Calculations on a substitutional mercury impurity at the aluminum site (site 4 of 4) in GaAl4Sb5 [R3m, no. 160] (1 of 16 replaced) with PBE (remark: doubtful: the moment doesn't fit the electron count, so bands are partly filled on this k-mesh) yield a net magnetic moment of the simulation cell (spin only) of 0.527 μ_B and a largest single-site spin moment (m_max) of 0.048 μ_B.